DFT results

- ordered Ga0.875Al0.125As in F-43m, no. 216, fluorine incorporated on the arsenic sublattice, ordered alloy, 16e, first shell of 1 Al and 3 Ga at 2.45 Å on average, atoms exchanged with elemental reservoirs: r²SCAN with HSE06 band edges (remark: not checked against measurements) ΔHf (EF = E_VBM + Eg/2) -1.27 eV, favoured charge state with the Fermi energy at the middle of the band gap 0.00 e
- ordered Mg0.25Zn0.75Se in P-43m, no. 215, cobalt incorporated on the zinc sublattice, ordered structure, atoms exchanged with the bulk elements: rev-vdW-DF2 with HSE06 band edges (remark: not checked against measurements) ΔHf (EF = E_VBM + Eg/2) 1.73 eV, favoured charge state with the Fermi energy at the middle of the band gap 0.00 e
- ordered Ga0.25Al0.75P in P-43m, no. 215, tungsten incorporated on the aluminum sublattice, ordered structure, atoms exchanged with the bulk elements: rev-vdW-DF2 with HSE06 band edges (remark: not checked against measurements) ΔHf (EF = E_VBM + Eg/2) 3.68 eV, favoured charge state with the Fermi energy at the middle of the band gap 1 e
- YAG (Y3Al5O12), calcium incorporated on the aluminum sublattice, substitutional 16a site bonded to 6 O, mean bond length at the site 1.92 Å, atoms exchanged with the pure elemental phases: r²SCAN with HSE06 band edges (remark: not converged with the cell's size; not checked against measurements) ΔHf (EF = E_VBM + Eg/2) 2.27 eV, favoured charge state with the Fermi energy at the middle of the band gap -1 e
- ordered In0.25Al0.75P in P-43m, no. 215, interstitial palladium atom, ordered structure, atoms exchanged with the bulk elements: rev-vdW-DF2 with HSE06 band edges (remark: a lower state may be missing; not checked against measurements) ΔHf (EF = E_VBM + Eg/2) 0.69 eV, favoured charge state with the Fermi energy at the middle of the band gap 0.00 e
- luzonite Ga0.75Al0.25As in P-43m, no. 215, chromium incorporated on the gallium sublattice, ordered structure, atoms exchanged with the bulk elements: hybrid DFT (HSE06) (remark: a hybrid suits this metal reservoir poorly; not checked against measurements) ΔHf (EF = E_VBM + Eg/2) 1.35 eV, favoured charge state with the Fermi energy at the middle of the band gap -1 e, formation energy E_f of the defect with charge +1 for a Fermi level at the top of the valence band 1.36 eV, formation energy E_f of the defect with charge 0 for a Fermi level at the top of the valence band 1.51 eV, formation energy E_f of the defect with charge -1 for a Fermi level at the top of the valence band 2.19 eV
- ordered Mg0.5Zn0.5Se in P-4m2, no. 115, interstitial platinum atom, ordered structure, atoms exchanged with the bulk elements: rev-vdW-DF2 with HSE06 band edges (remark: a lower state may be missing; not checked against measurements) ΔHf (EF = E_VBM + Eg/2) 1.85 eV, favoured charge state with the Fermi energy at the middle of the band gap 0.00 e
- Mg3CdTe4 in P-43m, La on Mg's site, an ordered alloy, with the pure elements as reservoirs: r²SCAN+rVV10 with HSE06 band edges (remark: not checked against measurements) ΔHf (EF = E_VBM + Eg/2) -0.71 eV, favoured charge state with the Fermi energy at the middle of the band gap 1 e
- rock salt PbSe, beryllium incorporated on the lead sublattice, atoms exchanged with reservoirs of the pure elements: r²SCAN+rVV10 with HSE06 band edges (remark: not checked against measurements) ΔHf (EF = E_VBM + Eg/2) 0.67 eV, favoured charge state with the Fermi energy at the middle of the band gap 0.00 e
- zinc-blende CdTe in F-43m, Sr on Cd's site, with the pure elements as reservoirs: r²SCAN+rVV10 with HSE06 band edges (remark: not checked against measurements) ΔHf (EF = E_VBM + Eg/2) -1.76 eV, favoured charge state with the Fermi energy at the middle of the band gap 0.00 e
- rhombohedral Sb2Te3 in R-3m, no. 166, interstitial iron atom, atoms exchanged with reservoirs of the pure elements: r²SCAN+rVV10 with HSE06 band edges (remark: an unsure finite-size correction; a lower state may be missing; not checked against measurements) ΔHf (EF = E_VBM + Eg/2) 1.39 eV, favoured charge state with the Fermi energy at the middle of the band gap 1 e
- tetragonal PbTiO3, potassium incorporated on the titanium sublattice, atoms exchanged with reservoirs of the pure elements: rev-vdW-DF2 with HSE06 band edges (remark: not converged with the cell's size; not checked against measurements) ΔHf (EF = E_VBM + Eg/2) 6.57 eV, favoured charge state with the Fermi energy at the middle of the band gap -3 e
- galena (PbS), calcium incorporated on the lead sublattice, atoms exchanged with reservoirs of the pure elements: hybrid DFT (HSE06) (remark: not checked against measurements) ΔHf (EF = E_VBM + Eg/2) -3.46 eV, favoured charge state with the Fermi energy at the middle of the band gap 0.00 e, formation energy E_f of the defect with charge 0 for a Fermi level at the top of the valence band -3.46 eV
- ordered GeSe0.75S0.25 in P-1, no. 2, oxygen incorporated on the selenium sublattice, ordered alloy, Wyckoff site 2i with 3 Ge neighbors at an average distance of 2.56 Å, chemical potentials of the pure elements: hybrid DFT (HSE06) (remark: not checked against measurements) ΔHf (EF = E_VBM + Eg/2) -1.15 eV, favoured charge state with the Fermi energy at the middle of the band gap 0.00 e, formation energy E_f of the defect with charge 0 for a Fermi level at the top of the valence band -1.15 eV, formation energy E_f of the defect with charge -2 for a Fermi level at the top of the valence band 1.68 eV
- InAlP2 in P-4m2, N on P's site, with the pure elements as reservoirs: r²SCAN with HSE06 band edges (remark: not checked against measurements) ΔHf (EF = E_VBM + Eg/2) 0.66 eV, favoured charge state with the Fermi energy at the middle of the band gap 0.00 e
- cubic GaSb, interstitial argon atom, atoms exchanged with reservoirs of the pure elements: rev-vdW-DF2 with HSE06 band edges (remark: an unsure finite-size correction; a lower state may be missing; not checked against measurements) ΔHf (EF = E_VBM + Eg/2) 3.06 eV, favoured charge state with the Fermi energy at the middle of the band gap 0.00 e